Computed values

- WVSe₄ (Cmm2): rev-vdW-DF2 mean atomic volume 20.4 Å³/atom
- GaBiO₄ (Cmmm): TPSS mean atomic volume 12.1 Å³/atom